Within SevenNet-l3i5 (machine-learned potential), KNa2POS3 (Cm, No. 8) is found to have a ΔEf of -1.3 eV atom⁻¹.

Within DFT (LDA), Au2AlGaS4 (I-4) (remark: doubtful: it includes the strain energy of another functional's geometry) is found to have a ΔEf of -0.5 eV atom⁻¹.

Within PET-MAD-S 1.6 (machine-learned potential), Cs2CaI2Cl2 (I4/mmm, No. 139) is found to have a ΔEf of -2.2 eV atom⁻¹.

SrMgO2 (P4/nmm, No. 129) was studied in DFT-PBEsol, where its ΔEf equals -2.7 eV atom⁻¹.